LAK gives TaMo4S6Se4 in P3m1 a theoretical energy gap of 0.00 eV.
r²SCAN gives rhombohedral In<sub>2</sub>Ga<sub>5</sub>PSb<sub>6</sub> in R3m (+3.6% [0001] uniaxial strain, lateral dimensions fixed) a strain energy E<sub>s</sub> of 12.12 meV/atom and a σ<sub>uniaxial</sub> (tensile > 0) of 3.645 GPa.
HSEsol predicts that rhombohedral KNaSrCaI<sub>6</sub> in R3 (+1% [11-20] uniaxial strain) has a theoretical minimum direct band gap of 4.884 eV.
r²SCAN gives Lu2Sc6SbAs7 in Imm2 (-2% uniaxial strain along [010]) a cell volume per atom of 21.5 Å³/atom.
PBEsol+SOC predicts that Cu3Au-type Mn<sub>3</sub>Ge ((111)-plane biaxial strain: +1.6%) has a theoretical energy gap of 0.00 eV. When unstrained Mn3Ge (phase not stated) is measured, the band gap is 0 eV (a metal, no gap).
HSE06 gives BeCu2SiS4 in Ama2 a theoretical energy gap of 2.35 eV.
rVV10 predicts that triclinic C<sub>3</sub>H<sub>6</sub>N<sub>10</sub>Te<sub>3</sub> in P1 (at 2 GPa) has a cell volume per atom of 11.8 Å³/atom.
LDA predicts that tetragonal CaSi<sub>4</sub>O<sub>4</sub> in I4<sub>1</sub>/amd has a theoretical minimum direct band gap of 1.001 eV.
r²SCAN gives orthorhombic InAl<sub>4</sub>Sb<sub>5</sub> in Imm2 a lattice parameter a of 4.418 Å, a lattice constant b of 22.10 Å, a unit-cell parameter c of 6.248 Å, a D<sub>calc</sub> of 4.528 g/cm^3 and an average nearest-neighbor distance ⟨d<sub>NN</sub>⟩ of 2.685 Å.
PET-OMat-S (machine-learned potential) predicts that tetragonal Zr<sub>3</sub>As in I-4 has an elastic tensor component C<sub>44</sub> of 58.15 GPa, a ν (Hill average) of 0.275, a polycrystalline longitudinal sound velocity of 5.306 km s⁻¹, an isotropic aggregate V<sub>S</sub> of 2.954 km s⁻¹ and a θ<sub>D</sub>^el of 355.6 K.
HSE06 gives Pb2ScBiO6 in Fm-3m (on the lattice of Ba2ScBiO6) an average nearest-neighbor distance ⟨d<sub>NN</sub>⟩ of 2.257 Å and a ⟨d<sub>NN</sub>⟩ (Pb site, 12-fold coordination) of 2.958 Å.
PET-OMat-S (machine-learned potential) predicts that FeTlAl in I4mm has an E<sub>f</sub> of 0.30 eV/atom.
PBEsol gives tetragonal Rh<sub>3</sub>NiAl<sub>4</sub> in P4/mmm an E<sub>f</sub> of -0.98 eV/atom.
rev-vdW-DF2 predicts that rhombohedral P<sub>8</sub>Te<sub>9</sub> in R-3m has a cell volume per atom of 24.4 Å³/atom.
r²SCAN predicts that monoclinic AgSnZnMnSe<sub>4</sub> in C2 (parallel spins) has a cell volume per atom of 26.7 Å³/atom.
rev-vdW-DF2 gives monoclinic La<sub>2</sub>In<sub>2</sub>SeS<sub>5</sub> in Cm (using the Y<sub>2</sub>In<sub>2</sub>SeS<sub>5</sub> cell parameters) a theoretical energy gap of 0.74 eV.
HSE06 predicts that trigonal Ba<sub>2</sub>AlGaSn<sub>2</sub>H<sub>2</sub> in P3m1 has a theoretical minimum direct band gap of 1.020 eV.
SevenNet-0 (machine-learned potential) predicts that orthorhombic HfZrTaO<sub>6</sub> in Cmcm has a cell volume per atom of 10.9 Å³/atom.
PBEsol gives trigonal LiAcFeH<sub>6</sub> in P3m1 (remark: doubtful) a directionally averaged hole effective mass (harmonic mean) of 6.061 mₑ.
HSE06 gives tetragonal Rb<sub>3</sub>MnCl<sub>5</sub> in I4/mcm an elastic tensor component C<sub>44</sub> of 9.37 GPa, a maximum local spin moment of 4.462 Bohr magnetons, a ν (Hill average) of 0.267, a polycrystalline longitudinal sound velocity of 2.793 km s⁻¹, an isotropic aggregate V<sub>S</sub> of 1.576 km s⁻¹ and a θ<sub>D</sub>^el of 163.4 K.
r²SCAN predicts that Ba3SrMg4 in P4/mmm (+1.5% uniaxial strain along [001]) has a cell volume per atom of 40.6 Å³/atom.
PBEsol predicts that hexagonal TaRuCo in P6<sub>3</sub>/mmc has an E<sub>f</sub> of -0.29 eV/atom.
r2SCAN+rVV10 gives HfCr3Al2C2 in P3m1 a cell volume per atom of 12.1 Å³/atom.
HISS predicts that orthorhombic ZrNb in Pmm2 (using the TaNb cell parameters) has a theoretical energy gap of 0.00 eV.